DFT results

Q: What does DFT-r2SCAN give for rocksalt GdAs?
A: The magnetic moment is 0.00 μ_B/atom.

Q: What does r²SCAN+rVV10 give for La<sub>4</sub>BiO<sub>4</sub>I (space group C2/m)?
A: The magnetic moment is 0.00 μ_B/atom.

Task: estimate the r²SCAN+rVV10 result for K<sub>2</sub>ZnSiS<sub>4</sub> (space group C2).
Answer: magnetic moment 0.00 μ_B/atom

Q: What does DFT-r2SCAN give for NaAg<sub>2</sub>TaTe<sub>4</sub> (space group P-42m)?
A: The magnetic moment is 0.00 μ_B/atom.

Q: What does DFT-r2SCAN give for Fe<sub>4</sub>GeN<sub>5</sub> (space group P1)?
A: The magnetic moment is 0.40 μ_B/atom.

Q: What does DFT-r2SCAN give for Ra<sub>3</sub>BaO<sub>4</sub> (space group P-6m2)?
A: The magnetic moment is 0.00 μ_B/atom.

Task: estimate the r²SCAN+rVV10 result for BaRh<sub>2</sub>Ga (space group Pmmn).
Answer: magnetic moment 0.00 μ_B/atom

Task: estimate the DFT-PBE result for NaCuZnTe2 (space group P3m1).
Answer: magnetic moment 0.00 μ_B/atom

Task: estimate the DFT-r2SCAN result for CrMoO<sub>4</sub> (space group Pnc2).
Answer: magnetic moment 0.67 μ_B/atom

Task: estimate the DFT-r2SCAN result for Mn<sub>2</sub>GeSiTe<sub>6</sub> (space group P31m).
Answer: magnetic moment 0.80 μ_B/atom

Task: estimate the DFT-PBE result for YTiSi (space group P4/nmm).
Answer: magnetic moment 0.06 μ_B/atom

Task: estimate the DFT-r2SCAN result for BaLaZnRuO<sub>6</sub> (space group P1).
Answer: magnetic moment 0.00 μ_B/atom

Task: estimate the DFT-r2SCAN result for Rb<sub>2</sub>CrH<sub>5</sub> (space group P4/mmm).
Answer: magnetic moment 0.00 μ_B/atom

Task: estimate the DFT-PBE result for La<sub>3</sub>Pt<sub>4</sub>In<sub>4</sub> (space group Immm).
Answer: magnetic moment 0.00 μ_B/atom

Q: What does r²SCANh give for chalcopyrite BeSiP<sub>2</sub>?
A: The magnetic moment is 0.00 μ_B/atom.

Q: What does DFT-r2SCAN give for FeI<sub>2</sub> (space group Pnnm)?
A: The magnetic moment is 0.00 μ_B/atom.